Computed values

r2SCAN run on monoclinic Pr5Ru2O12 (space group C2/m, No. 12) finished: per-atom electron population of the occupied Pr(5d) states = 1.2, occupied Pr 5d band center relative to the valence band maximum = -2.89 eV, per-atom electron population of the occupied Ru(4d) states = 5.7, occupied Ru 4d band center relative to the valence band maximum = -3.78 eV, per-atom electron population of the occupied O(2p) states = 4.9, occupied O 2p band center relative to the valence band maximum = -2.72 eV
r2SCAN run on hexagonal La5ZnSn3 (space group P63/mcm, No. 193) finished: per-atom electron population of the occupied La(5d) states = 2.2, band center ε_5d − EF of occupied La states = -1.52 eV, per-atom electron population of the occupied La(4f) states = 0.1, band center ε_4f − EF of occupied La states = -1.05 eV, per-atom electron population of the occupied Zn(3d) states = 10, band center ε_3d − EF of occupied Zn states = -7.47 eV
r2SCAN run on trigonal BaPt6B4 (space group P-3m1, No. 164) finished: per-atom electron population of the occupied Ba(5p) states = 6.0, band center ε_5p − EF of occupied Ba states = -13.05 eV, per-atom electron population of the occupied Pt(5d) states = 8.9, band center ε_5d − EF of occupied Pt states = -3.39 eV, per-atom electron population of the occupied B(2p) states = 2.6, band center ε_2p − EF of occupied B states = -4.72 eV
r2SCAN run on orthorhombic Ba4RhIr2O10 (space group Cmc21, No. 36) finished: per-atom electron population of the occupied Ba(5p) states = 5.9, occupied Ba 5p band center relative to the valence band maximum = -11.94 eV, per-atom electron population of the occupied Rh(4d) states = 7.1, occupied Rh 4d band center relative to the valence band maximum = -3.21 eV, per-atom electron population of the occupied Ir(5d) states = 6.6, occupied Ir 5d band center relative to the valence band maximum = -4.12 eV